First-principles data

crystal	system	functional	remark	ZPL for capture of a valence-band hole (initial charge state 0) [eV]	relaxation energy for hole capture in charge state 0 [eV]	⟨ħω⟩ (h⁺ capture, initial q = 0) [meV]	lower bound on the HR factor for hole capture at charge 0	classical barrier ΔE_b for non-radiative hole capture in the 0 charge state [eV]	peak photon energy emitted if hole capture by the 0 charge state is radiative [eV]
monoclinic indium orthoniobate	H at an interstitial site (H_{i})	hybrid DFT (HSE06)	further charges may be stable	4.30	0.94	84	11.1	3.00	3.36